Formula & Case & Theory & Result \\
\hline
aqueous-phase [Au(C$_2$O$_4$)(H$_2$O)]− & linear, singlet, ligand bound by 1 carboxyl O; ligand, in any protonation state: oxalate & ωB97M-V/SMD//B3LYP-D4 with no outer waters & IAO-derived charge on the gold atom 0.54 e; intrinsic atomic orbital charge on the oxalate ligand -1.72 e; sum of IAO atomic charges over the coordinated water molecule 0.18 e; intrinsic atomic orbital (IAO) charge of the most positive hydrogen 0.453 e \\
aqueous [Au(C2H5NO2)(OH)(H2O)2]²⁺ & square planar, singlet, ligand bound by 1 amine N, protonated at carboxyl O; ligand, in any protonation state: glycinate & ωB97M-V/SMD//B3LYP-D4 with no outer waters & IAO-derived charge on the gold atom 1.47 e; intrinsic atomic orbital charge on the glycinate ligand 0.50 e; q$_{IAO}$(OH ligand) -0.44 e; average intrinsic atomic orbital (IAO) charge per coordinated water molecule 0.24 e; intrinsic atomic orbital (IAO) charge of the most positive hydrogen 0.466 e \\
aqueous [Au(C5H7O2)(H2O)] & linear, singlet, ligand bound by 1 C; ligand, in any protonation state: acetylacetonate & ωB97M-V/SMD//B3LYP-D4 with no outer waters & IAO-derived charge on the gold atom 0.48 e; intrinsic atomic orbital charge on the acetylacetonate ligand -0.63 e; sum of IAO atomic charges over the coordinated water molecule 0.15 e; intrinsic atomic orbital (IAO) charge of the most positive hydrogen 0.446 e \\
Au(NH$_3$)(H$_2$O)⁺ (aq) & linear geom., spin mult. 1 & ωB97M-V/SMD//B3LYP-D4 with no outer waters & IAO-derived charge on the gold atom 0.53 e; intrinsic atomic orbital charge on the ammonia ligand 0.29 e; sum of IAO atomic charges over the coordinated water molecule 0.18 e; intrinsic atomic orbital (IAO) charge of the most positive hydrogen 0.453 e \\